First-principles data

Calculations on ZrPtSTeSe2 (Cm) with r2SCAN meta-GGA (remark: doubtful: it includes the strain energy of another functional's geometry) yield a mixing enthalpy with respect to Pm ZrPtSSe₃ and Pm ZrPtSTe₃ of 22.37 meV/atom.